Simulation summary

DFT-PBEsol run on TlCr3Se5 (thallium chromium selenide) (P-1), nickel at the chromium position (Ni_Cr) (site 3 of 4), site fraction 1/12 (remark: doubtful) finished: substitutional energy = 0.7 eV
DFT-PBEsol run on MgSeO4 (I-4), sulfur at the selenium position (S_Se), site fraction 1/8 finished: substitutional energy = -3.4 eV
N12 run on Cu2CoSnSe4 (I-42m), Ge substituting for Sn, 1 in 4 finished: substitutional energy = 0.3 eV
r²SCAN+SOC run on WGe2 (I4/mmm), Sn substituting for W, 1 in 9 finished: substitutional energy = 3.8 eV
DFT-PBEsol run on TaRuP (tantalum ruthenium phosphide) (Pnma), iridium at the ruthenium position (Ir_Ru), site fraction 1/8 finished: substitutional energy = 0.2 eV
DFT-PBEsol run on KEuSiS4 (P21/m), gallium at the silicon position (Ga_Si), site fraction 1/4 finished: substitutional energy = 0.9 eV
DFT-r2SCAN run on In6Al2P5Sb3 (Pm), Cd substituting for In (site 5 of 6), 1 in 12 finished: substitutional energy = 0.4 eV
DFT-PBEsol run on TiCoSi (titanium cobalt silicide) (P31m), rhodium at the titanium position (Rh_Ti), site fraction 1/9 finished: substitutional energy = 0.5 eV
DFT-r2SCAN run on CuAl2O4 (Fd-3m), Be substituting for Cu, 1 in 4 finished: substitutional energy = -4.5 eV
DFT-HSE06 run on ZrNb2CN2 (P-3m1), lead at the zirconium position (Pb_Zr), site fraction 1/4 finished: substitutional energy = 7.0 eV
r²SCAN+rVV10 run on ZrS2 (zirconium sulfide) (P63mc), yttrium at the zirconium position (Y_Zr), site fraction 1/8 (remark: doubtful) finished: substitutional energy = 0.6 eV
PET-OMat-S (machine-learned potential) run on Cr23C6 (chromium carbide) (Fm-3m), aluminum at the chromium position (Al_Cr) (4-fold site), site fraction 1/23 finished: substitutional energy = -0.1 eV
PET-MAD-S 1.6 (machine-learned potential) run on Y3Sc5N8 (Cm), C substituting for N (site 4 of 8), 1 in 16 finished: substitutional energy = 3.8 eV
DFT (LDA) run on SrCu4As2 (P42/mnm), Zn substituting for Cu, 1 in 16 (remark: doubtful: it includes the strain energy of another functional's geometry) finished: substitutional energy = 0.0 eV
DFT-PBEsol run on Pb3CdSn2Se6 (lead cadmium tin selenide) (P1), bismuth at the lead position (Bi_Pb) (site 1 of 3), site fraction 1/6 (remark: doubtful) finished: substitutional energy = 0.7 eV
DFT-PBEsol run on Rb3MgH5 (rubidium magnesium hydride) (I4/mcm), zinc at the magnesium position (Zn_Mg), site fraction 1/4 finished: substitutional energy = -0.2 eV
MACE-MPA-0 (machine-learned potential) run on SrLaTi2O6 (strontium lanthanum titanium oxide) (Pmn21), nitrogen at the oxygen position (N_O) (site 3 of 4), site fraction 1/24 finished: substitutional energy = 2.9 eV
DFT-PBEsol run on zircon-type YVO4, niobium at the yttrium position (Nb_Y), site fraction 1/6 finished: substitutional energy = 4.9 eV
DFT-PBEsol run on Sr2AgGeSi2 (Fmmm), aluminum at the silicon position (Al_Si), site fraction 1/8 finished: substitutional energy = 0.5 eV
N12 run on InAl2As2Sb (P3m1), zinc at the indium position (Zn_In) (next to 1 As and 3 Sb), site fraction 1/8 (remark: doubtful: it includes the strain energy of another functional's geometry) finished: substitutional energy = -0.5 eV
PET-MAD-S 1.6 (machine-learned potential) run on PbO2 (lead oxide) (Pnma), hafnium at the lead position (Hf_Pb), site fraction 1/8 finished: substitutional energy = -8.1 eV
r²SCAN+D3(BJ) run on ZrTiSn2S8 (zirconium titanium tin sulfide) (P2/m), arsenic at the sulfur position (As_S) (next to 2 Sn and 1 Zr), site fraction 1/16 finished: substitutional energy = 2.4 eV
DFT-r2SCAN run on Pd-Au compound Pd8Au3 (C2/m), lithium at the gold position (Li_Au) (next to 12 Pd), site fraction 1/9 finished: substitutional energy = -0.8 eV
vdW-DF run on Sc2IrAl (Fm-3m), Y substituting for Sc, 1 in 16 (remark: doubtful: it includes the strain energy of another functional's geometry) finished: substitutional energy = 0.4 eV
DFT-PBEsol run on infinite-layer SrCuO2 (P4/mmm), cerium at the strontium position (Ce_Sr), site fraction 1/8 (remark: doubtful) finished: substitutional energy = -3.3 eV
DFT (LDA) run on epsilon-FeSi, cadmium at the iron position (Cd_Fe), site fraction 1/32 (remark: doubtful: it includes the strain energy of another functional's geometry) finished: substitutional energy = 3.8 eV
DFT-PBEsol run on WPdNi6 (P4/mmm), Pt substituting for Pd, 1 in 4 finished: substitutional energy = -0.3 eV
DFT-HSE06 run on stannite Cu2CdSnTe4, strontium at the cadmium position (Sr_Cd), site fraction 1/4 (remark: doubtful) finished: substitutional energy = -1.6 eV
r²SCAN+D3(BJ)-ATM+SOC run on laitakarite (Bi4Se3), scandium at the bismuth position (Sc_Bi) (6-fold site), site fraction 1/16 finished: substitutional energy = -3.6 eV
r²SCAN+D3(BJ)-ATM run on Zn2SnSe4 (I-42m), Sb substituting for Sn, 1 in 5 (remark: doubtful: it includes the strain energy of another functional's geometry) finished: substitutional energy = 1.5 eV
r²SCAN+SOC run on Ba4P2S (I41/amd), selenium at the phosphorus position (Se_P), site fraction 1/8 (remark: doubtful: it includes the strain energy of another functional's geometry) finished: substitutional energy = -1.4 eV
SevenNet-l3i5 (machine-learned potential) run on Hf5BN4 (I4/m), carbon at the nitrogen position (C_N), site fraction 1/12 finished: substitutional energy = 1.5 eV